{"formula": "diamond cubic silicon", "case": "substitutional C atom neighboring a substitutional S atom, charge +1, spin 1/2, about C3v symmetry, nucleus: Si with 4 Si at 2.34 to 2.41 Å, 3.75 Å from the atom with the most spin, mean of 6 alike", "xc": "r²SCAN on HSE06 geometries", "remark": "sensitive to the k-mesh; the isotropic part lacks core polarization", "²⁹Si isotropic hyperfine coupling constant [MHz]": -11.1, "anisotropic HF interaction constant b for ²⁹Si (defined by A∥ = a + 2b) [MHz]": -1.57}
{"formula": "alpha-quartz silica", "sg": "P3221", "case": "O monovacancy, charge +1, spin 1/2, about C1 symmetry, nucleus: Si with 3 O at 1.62 Å, with the most spin", "xc": "DD-PBE0 on HSE06 geometries", "remark": "this charge is never the stable one; the isotropic part lacks core polarization", "²⁹Si isotropic hyperfine coupling constant [MHz]": -1186, "anisotropic HF interaction constant b for ²⁹Si (defined by A∥ = a + 2b) [MHz]": -59.3}
{"formula": "4H-silicon carbide", "sg": "P63mc", "case": "Si on the C site neighboring a C monovacancy, 4H polytype, charge -1, spin 1/2, on the quasi-cubic site of C and the quasi-cubic site of C, about C1 symmetry, nucleus: Si with 4 Si at 2.17 to 2.22 Å, part of the defect, 3.35 Å from the atom with the most spin", "xc": "DD-PBE0 on HSE06 geometries", "remark": "the isotropic part lacks core polarization", "²⁹Si isotropic hyperfine coupling constant [MHz]": 3.79, "anisotropic HF interaction constant b for ²⁹Si (defined by A∥ = a + 2b) [MHz]": 0.48}
{"formula": "beta-silicon nitride", "sg": "P63/m", "case": "Cr at the Si position, charge -1, spin 3/2, about Cs symmetry, nucleus: Si with 4 N at 1.70 to 1.75 Å, 3.13 Å from the atom with the most spin, mean of 2 alike", "xc": "DD-PBE0 on HSE06 geometries", "remark": "the isotropic part lacks core polarization", "²⁹Si isotropic hyperfine coupling constant [MHz]": -10.2, "anisotropic HF interaction constant b for ²⁹Si (defined by A∥ = a + 2b) [MHz]": -0.88}